Computed values

crystal	space group	case	method	result
Mo₃Al₄	I4/mmm	in the unit cell of Fe₃Al₄	DFT (r2SCAN)	elastic tensor component C33 448.5 GPa; elastic tensor component C44 174.1 GPa; isotropic Poisson ratio (VRH) 0.340
BaPtN	P4₂/mmc	-	DFT (PBEsol)	elastic tensor component C33 126.8 GPa; elastic tensor component C44 33.71 GPa; isotropic Poisson ratio (VRH) 0.310; aggregate compressional wave velocity V_P 4.192 km/s; transverse elastic wave velocity in the polycrystal 2.200 km/s; Θ_D (elastic) 268.4 K